(010) ZnGaNO surface (Pmc21), 16.7 Å thick layer / DFT-HSE06 / surface energy: 1.44 J/m²
InSbS (C2/m), two-dimensional structure, 2-layer stack / HSEsol / ionization potential: 5.66 eV
(100) Ti5Cr surface (Cmmm), 4.5 Å thick layer / DFT-PBEsol / work function: 3.93 eV
europium orthovanadate, film, in (001) orientation,, about 11 Å thick, with sulfur in place of the outermost oxygen / DFT-r2SCAN / work function: 5.19 eV
MgZn2Al3Sb3Te3 (Cm) / DFT-HSE06 (remark: doubtful) / mean electron effective mass: 0.25 electron masses
BaMnCO3F2 (P63/m) / DFT-PBEsol / largest spin moment on one atom: 4.197 μB
(10-10) silver fluoride surface (P63/mmc), 5.3 Å thick layer / r2SCAN+SOC (remark: doubtful: this method may have relaxed the cell to another structure than the given one) / electron affinity: 5.25 eV
NaCrSe2 (R3m), (11-20) surface, 9.3 Å film / DFT-r2SCAN / net magnetic moment: 0.75 μB per atom
W4TeS7 (Pm) / r2SCAN+rVV10 / density of states within about 0.4 eV of the Fermi level: 0.227 states/eV per atom
zinc-blende Si0.5Sn0.5, Sb replacing Sn, 1 of 16 replaced / DFT-HSE06 / calculated widest gap near the Fermi level: 0.748 eV / calculated gap between filled and empty levels: 0.000 eV
(110) ordered Hf0.25Zr0.75N surface (P4/mmm), 11.4 Å thick layer / DFT-HSE06 / calculated band gap: 0.00 eV
Cd2HgMg2S4Se (Imm2) / DFT-r2SCAN (remark: doubtful: the cell and its end members may not have kept one structure) / energy of mixing from Cd3Mg2S4Se and Hg3Mg2S4Se in the Imm2 structure: 0.747 meV/atom
(100) TiNi3Al4 surface (I4/mmm), 3.9 Å thick layer / DFT-PBEsol / work function: 4.26 eV
Ga3AlAs2Sb2 (C2), Zn substituting for Ga (site 2 of 2), 1 in 12 / DFT-r2SCAN / lattice constant a: 13.20 Å / lattice constant b: 5.895 Å / lattice constant c: 5.897 Å / mean distance from the doped site to its 4 nearest neighbours: 2.537 Å / change in volume per atom: -0.244 %
ZnHg2Se2Te (P1) / BEEF-vdW (remark: doubtful: it includes the strain energy of another functional's geometry) / formation energy: -0.22 eV per atom
SbS2, Se substituting for S (next to 1 Sb) in a sheet, 1 in 20 / DFT-r2SCAN / substitution energy: 0.12 eV